Computed values

Crystal  Space group  Case  Functional  Remark  Result
MgO  -  Mg-site vacancy complexed with O-site F, charge 0, spin 1/2, about C4v symmetry, nucleus: O with 5 Mg at 2.14 to 2.23 Å, with the most spin  HSE06  HSE06, which gave the structure, may spread the hole too far  net p spin on the atom (in its PAW sphere) 0.624 electrons
reaction RhCp(CO)2* → Rh(cyclo[CCHCHCHCH])(CO)2* + H* on Rh(211) precovered with 7.9 O per nm²  -  in-plane cell area 1.78 nm²  r2SCAN+rVV10//rev-vdW-DF2  the same calculation in rev-vdW-DF2 missed its lab check on clean surfaces' barriers; the layer rearranges into a higher form than its reference, and a lower one may exist; an adsorbate's ring lies on the surface, and has nearly left its metal; the slab's lower magnetic state isn't used  activation barrier from the adsorbed reactant 0.90 eV
4H-SiC  P63mc  Nb on Si's site, 4H polytype, quasi-cubic (k) Si site, charge -1, 2 unpaired electrons, no free-carrier scattering, 1e20 defects/cm³  PBEsol (partly with r2SCAN force constants) + T-matrix and Boltzmann transport  the same calculation in r2SCAN missed its lab check on dopants that give free carriers; the defect's scattering is probably a little low; leaves out scattering by the defect's spin or reorientation; rough, as its electronic state depends on the k-points; sensitive to a small gap between the defect's levels  lattice thermal conductivity at 300 K (perpendicular to c) 157 W/(m K); lattice thermal conductivity at 300 K (along c) 138 W/(m K)
single zirconium adatom on suspended monolayer HfSe$_2$ (1T polytype) without defects  -  -  HSE06+rVV10 on r2SCAN+rVV10 geometries  not checked against measurements; assumes that the spin changes freely  barrier to pass through the sheet from where it lands 2.14 eV
hydrogen interstitial close to the amorphous ZrO$_2$/amorphous Al$_2$O$_3$ interface  -  1.9 Å from interface 2 in a-ZrO$_2$, bonded to 1 O for q = +1 and to 2 Zr for q = -1  HSE06  one site in one model; a metastable level; the H stays a proton, with its electrons on the stack's own atoms; this method missed its lab check; includes rebonding  vertical level above valence band of amorphous ZrO2 (charge -1 to 0) 0.23 eV; relaxation energy after the vertical transition (charge -1 to 0) 3.33 eV; mass-weighted displacement ΔQ between the charge states (0/-1) 10.5 amu^½ Å
Si–N bond cleavage by F⁻ in the silicon nitride cluster model Si(NH$_2$)$_2$(OH)-NHSiH$_3$ in aqueous solution  -  1 extra explicit H2O, 1 M etchant, associative mechanism  DLPNO-CCSD(T)/CBS//B3LYP-D4 plus ωB97M-V/SMD solvation  this method missed its lab check; with so few waters the separated reactants lie too high, so the etchant seems too reactive  Gibbs energy of the reactant complex relative to the separated reactants (25 °C) -2.0 kJ/mol; Gibbs energy of the first transition state relative to the separated reactants (Si-F forms, 25 °C) 23.8 kJ/mol; Gibbs energy of the first intermediate relative to the separated reactants (adduct, 25 °C) 4.2 kJ/mol; Gibbs energy of the second transition state relative to the separated reactants (H transfer, 25 °C) 44.7 kJ/mol; Gibbs energy of the second intermediate relative to the separated reactants (adduct, 25 °C) 45.1 kJ/mol; Gibbs energy of the product complex relative to the separated reactants (25 °C) -12.8 kJ/mol
ScAl  Pm$\bar{3}$m, #221  vacancy-mediated Sb diffusion, replacing scandium, with a scandium-site vacancy as its partner  r²SCAN  -  Bader charge of Sb (at the transition state) -1.73 e; magnetic moment of Sb (at the transition state) 0 μB; relaxation volume (at the transition state) 1.1 Å³; shortest Sb-Sc distance (at the transition state) 2.75 Å; shortest Sb-Al distance (at the transition state) 3.06 Å
orthorhombic (Pca2_1) Hf$_{0.5}$Zr$_{0.5}$O$_2$(001) ferroelectric capacitor with Ru(0001) electrodes at zero bias  -  8 cation planes thick, ordered alloy, hcp Ru strained to fit the film, abrupt single-domain model, polarization counted from cubic fluorite, polarized from bottom to top, with one O vacancy in the outermost layer at the top interface, one per 79 Å², neutral cell, planes counted from the interface that the polarization points away from  r2SCAN+rVV10  not checked against measurements; the electrode is strained by up to 5.9%  density of states at the Fermi level in cation plane 1 0.060 per eV per cation; density of states at the Fermi level in cation plane 2 0.0033 per eV per cation; density of states at the Fermi level in cation plane 3 0.00021 per eV per cation; density of states at the Fermi level in cation plane 4 1.9e-05 per eV per cation; density of states at the Fermi level in cation plane 5 5.5e-05 per eV per cation; density of states at the Fermi level in cation plane 6 0.00063 per eV per cation
bare AlN(10-10)  -  ordered monolayer of the carboxylic acid C7H5F9O2 (R-COOH → RCOO* + H*, R = 1H,1H,2H,2H-perfluorohexyl, H* on a surface anion), 2.16 molecules per nm², 1 per cell  rev-vdW-DF2  this kind of calculation missed its lab check; such changes were mostly too negative  change in work function on coating (the step in the vacuum level, with no band bending) -0.22 eV
SiO$_2$/4H-SiC(1$\bar{1}$00) interface  -  C atom (bonded to 1 C at 1.50 Å and 3 Si at 1.92 to 1.98 Å; bonded to the added C; 1.4 Å into the 4H-SiC from the interface) at C on Si's site (charge +1; spin moment 1 μB; 2.3 Å into the 4H-SiC from the interface) in a stack  r2SCAN ΔSCF on HSE06 geometries  atoms' shifts narrowly missed their lab check; one small model of the interface; the mean of any spin-split line  core-level C 1s binding-energy shift (relative to the same atom without the defect) 1.48 eV
cubic In$_2$O$_3$  -  O-site N, net charge -1 e  r²SCAN  -  distance from N to In (the nearest In) 2.10 Å; stretching force constant between N and In (the nearest In) 10.1 eV/Å²; distance from N to In (the 2nd to 3rd nearest In) 2.14 Å; stretching force constant between N and In (the 2nd to 3rd nearest In) 7.9 eV/Å²; distance from N to In (the 4th nearest In) 2.17 Å; stretching force constant between N and In (the 4th nearest In) 7.0 eV/Å²
CH$_3$CH(CH$_3$)OH* decomposition to CH$_3$CH(CH$_2$)OH* and H* on the (110) face of molybdenum carrying 2.3 acetylacetonate groups per square nanometer  -  1.75 nm² cell, acac: acetylacetonate  optB88-vdW//rev-vdW-DF2  the same calculation in rev-vdW-DF2 missed its lab check on clean surfaces' barriers; the layer has a lower arrangement that the search missed; the clean surface's cell may differ in width  energy of the transition state less that on the clean surface, both relative to the gas 0.68 eV
β-Ga2O3  C2/m  S on O's site next to a vacancy of Ga, on the Ga site with 4 O neighbours at a mean 1.84 Å and the O site with 3 Ga neighbours at a mean 1.91 Å, net spin 1 μB at charge -2 and 0 μB at charge -3  r²SCAN  one charge is never the lowest (negative U); the host also self-traps holes; such energies were too low in their lab check  vertical emission energy if radiative (hole capture at charge -3) 1.30 eV
an extra C atom in amorphous Ti35Si22N43  -  mean over cells, no tunneling  r2SCAN + harmonic transition-state theory  not checked against measurements; a most stable site has a host atom moved to another place, and a lower one may have been missed; a site's energy may be too low, if the glass itself settled; a cell of the glass isn't fully settled; the settled glass's own saddles weren't calculated, which makes the barrier unsure; for H in metallic glasses such barriers are mostly above the measured ones; a learned potential made the glass; may be off by several orders of magnitude  log10 of the diffusivity in m²/s (25 °C) -52.2; log10 of the diffusivity in m²/s (100 °C) -43.0; log10 of the diffusivity in m²/s (400 °C) -26.7
gaseous Sn(CH2Ph)Cl3  -  name: (benzyl)trichlorotin  G0W0@ωB97X-D3(BJ)//ωB97X-D3(BJ)  not checked against measurements  binding energy of occupied level 20 (counted from the highest, with levels of like energy grouped) 24.7 eV; binding energy of occupied level 21 (counted from the highest, with levels of like energy grouped) 25.5 eV; binding energy of occupied level 22 (counted from the highest, with levels of like energy grouped) 26.9 eV
HCOO* → CO$_2$* + H* on Ir(100)  -  -  optB88-vdW//rev-vdW-DF2  the same calculation in rev-vdW-DF2 missed its lab check  activation barrier from the adsorbed reactant 0.94 eV
solid Ce(C13H32N3Si2)(hmds)2 (C13H32N3Si2 has SMILES CC(C)N=C([N-]C(C)C)N([Si](C)(C)C)[Si](C)(C)C)  -  molecular crystal, space group P21/c, Z = 4 in the primitive cell  rev-vdW-DF2  -  mean Ce-N bond length 2.434 Å; shortest intermolecular C-H contact 2.74 Å; shortest intermolecular H-H contact 2.21 Å; shortest intermolecular C-C contact 3.67 Å
reaction Ru(EtCp)(dmpd)* → Ru(EtCp)* + dmpd* on Ru(0001) precovered with 7.5 CO per nm²  -  1.59 nm² cell, dmpd: 2,4-dimethylpentadienyl  optB88-vdW//rev-vdW-DF2  the same calculation in rev-vdW-DF2 missed its lab check on clean surfaces' barriers; the barrier may be too high, as the path starts above the reactants' lowest state; DFT didn't follow the whole path; the clean surface's value is doubtful  energy of the transition state less that on the clean surface, both relative to the gas 0.81 eV
gas-phase dissociative ionization e⁻ + NbCl4(OiPr) → NbCl4⁺ + OiPr + 2 e⁻  -  -  r2SCAN-D4//ωB97X-D3(BJ)  not checked against measurements  thermochemical threshold energy at 0 K 11.02 eV
β-Si3N4(0001) with 6.0 NH2 and 6.0 NH per nm²  -  band of the N-N stretch of NH2 bonded to N (one mode per cell) at the reacting site after the step N-MoF5* + N2H4 → N-MoF4(NHNH2)* + HF (earlier: MoF6 binds at N-H and loses F as HF; one surface proton had also moved), 1.5 nm² cell  r2SCAN+rVV10  not checked against measurements; the product may have lower forms  infrared intensity (per cell, field normal to the surface) 2.0 km/mol
zinc-blende InAs  F-43m  Cd on In's site, charge -1, no free-carrier scattering  PBEsol (partly with r2SCAN force constants) + T-matrix and Boltzmann transport  the same calculation in r2SCAN missed its lab check on dopants that give free carriers; the defect's scattering is probably a little low; the host's gap nearly or wholly closes in this functional  lattice thermal conductivity at 300 K (1e17 defects/cm³) 20.8 W/(m K); lattice thermal conductivity at 300 K (1e18 defects/cm³) 20.8 W/(m K); lattice thermal conductivity at 300 K (1e19 defects/cm³) 20.3 W/(m K); lattice thermal conductivity at 300 K (1e20 defects/cm³) 17.6 W/(m K); lattice thermal conductivity at 300 K (1e21 defects/cm³) 11.5 W/(m K)
the reaction Si(CH3)2(OCH(CH2N(CH3)2)(CH3))* → Si(CH3)(OCH(CH2N(CH3)2)(CH3))* + CH3* on Ni(111)  -  -  harmonic transition-state theory on r2SCAN+rVV10//rev-vdW-DF2  the same calculation in rev-vdW-DF2 missed its lab check on barriers  log10 of the forward rate constant in s⁻¹ (200 °C) 7.1; log10 of the forward rate constant in s⁻¹ (300 °C) 8.1; log10 of the forward rate constant in s⁻¹ (400 °C) 8.7; log10 of the backward rate constant in s⁻¹ (300 °C, per site at unit coverages) 7.6
oxidation of the Ge–H bond in the SiGe cluster model Ge(SiH$_3$)$_3$–H by ClO⁻ in water  -  single-step oxidation in 1 M etchant, 3 extra water molecules treated explicitly  r2SCAN-D4/SMD//B3LYP-D4  this method missed its lab check; B3LYP-D4 and ωB97M-V disagree, so the saddle may be misplaced; only the oxidant's O transfer was searched, and its Cl transfer may be much faster; ωB97M-V's barriers for Ge and SiGe are far above those from measured etch rates  Gibbs energy barrier at 25 °C (largest rise from the reactants or any minimum reached first) 60.7 kJ/mol; log10 of the Eyring rate per bond in s⁻¹ (25 °C, 1 mol/L of etchant) 2.2
polar orthorhombic (Pca21) Hf0.75Zr0.25O2 with Al on 6.25% of the cation sites and compensating vacancies on 1.56% of the O sites  -  stress-free, one quasi-random Hf23Zr7Al2O63 cell, uniform polarization reversal with oxygen crossing the cation planes, through Pbcm  r2SCAN+rVV10  -  mean travel of the anions relative to the cations 0.749 Å; effective charge of an anion over its travel -2.02 e
hydroxyl-covered hexagonal La$_2$O$_3$(0001) bearing 10.0 OH groups per square nanometer  -  C atom (bonded to 3 H and C; one of 2 alike) of intact adsorbed acetylacetone (enol), surface coverage 0.83 nm⁻²  HSE06 ΔSCF on r2SCAN+rVV10 geometries  not checked against measurements; one of several forms of this termination; the surface is metastable, as it has a lower form; at best metastable, as a reacted form is lower; a bond of the surface opens; a little less sure, as it converged slowly  core-level C 1s binding-energy shift (relative to C bonded to 3 H and C in gaseous Hacac, a mean over 2 such atoms) -2.42 eV
Si$_3$H$_8$* + Cl* → SiH$_3$SiH$_2$SiH$_2$* + HCl* on TaSi$_2$(10$\bar{1}$2) (Si termination, precovered with 7.9 Cl per nm²)  -  in-plane cell area 1.53 nm²  RPBE//rev-vdW-DF2  the layer has a lower arrangement that the search missed; the barrier may be too high, as the path starts above the reactants' lowest state; the surface itself rearranges; the layer rearranges into a higher form than its reference, and a lower one may exist; may include a further rebuilding of the surface; the clean surface was searched harder than the layer; it binds differently on the clean surface; the clean surface's value is doubtful  energy of the transition state less that on the clean surface, both relative to the gas 3.36 eV
gaseous InCp3⁻  -  doublet, rearranged, anion of: tris(cyclopentadienyl)indium  ωB97X-D3(BJ)  -  shortest In-C distance 2.368 Å
hafnon (HfSiO$_4$)  -  Si-site P complexed with Hf-site La, charge +1, spin 1/2, about C2v symmetry, nucleus: O with 1 Si at 1.61 Å and 2 Hf at 2.09 to 2.34 Å, 4.18 Å from the atom with the most spin, mean of 2 alike  HSE06  -  isotropic ¹⁷O hyperfine coupling a -7.56 MHz; axial ¹⁷O hyperfine coupling b (A∥ = a + 2b) -13.2 MHz; quadrupole coupling eQVzz/h of ¹⁷O 3.41 MHz; field-gradient asymmetry η 0.36; net spin on the atom (in its Voronoi cell) 0.077 electrons; net s spin on the atom (in its PAW sphere) 0.002 electrons
Hf$_{0.5}$Zr$_{0.5}$O$_2$ (polar orthorhombic Pca2₁) doped with Lu on 6.25% of the cation sublattice and charge-balanced by vacancies on 1.56% of O sites  -  (001) film, in-plane biaxial strain -2%, a single quasi-random Hf$_{15}$Zr$_{15}$Lu$_2$O$_{63}$ configuration, best (lowest) unconstrained path found for reversing P in 32 f.u.  r2SCAN+rVV10  -  volume per cation site (at the transition state) 32.99 Å³; theoretical band gap (at the transition state) 4.0 eV
RuTi  Pm$\bar{3}$m, #221  vacancy-mediated Si diffusion, replacing titanium, with a titanium-site vacancy as its partner  PBEsol on r2SCAN geometries  not checked against measurements; an upper bound; activation energies built on it missed their lab check  migration barrier (in all three dimensions) 2.71 eV; top of the highest hop in which the guest moves (above the lowest guest-vacancy pair) 1.92 eV
L12 ScIr$_3$  -  -  r2SCAN + Boltzmann transport  this method missed its lab check  phonon-limited resistivity at 295 K 21.3 μΩ cm; phonon-limited resistivity at 373 K 26.6 μΩ cm
amorphous indium gallium zinc oxide with an atomic ratio of In:Ga:Zn = 3:2:1  -  O atom (bonded to 2 In and 2 Ga at 1.83 to 2.22 Å), undefected host, quenched structure no. 5  r2SCAN with semicore states  such values missed their lab check; a learned potential made the glass  quadrupole coupling C_Q of ¹⁷O -3.01 MHz